Formula; Symmetry; Functional; Remark; Formation enthalpy [eV atom⁻¹]
As4O2SeS3; P1; LDA; doubtful: it includes the strain energy of another functional's geometry; -0.52
ZnAu2Pt; P4mm; LDA; doubtful: it includes the strain energy of another functional's geometry; -0.20
In6As5N; P31m; PBEsol; -; -0.11
NiWTi2; P4/mmm; rVV10; -; -0.20
ZnAl3Ru6Ta2; I4mm; r²SCAN; -; -0.61
HfZr3Cu2; P4mm; HSE06; -; -0.13
HfBaSe3; P-1; r2SCAN+rVV10+SOC; doubtful: it includes the strain energy of another functional's geometry; -1.89
Sn3PbTe4; Cmmm; revTPSS; -; -0.34
SrZr2Pt2; I4/mmm; vdW-DF-C09; doubtful: it includes the strain energy of another functional's geometry; -0.81
InAuZr; P6_3/mmc; PBEsol; -; -0.48
ordered Zr0.5Ti0.5PdCuIn; P-4m2; LDA; -; -0.46
ordered Mg0.4Zn0.6S0.4Te0.6; R3m; LDA; -; -0.67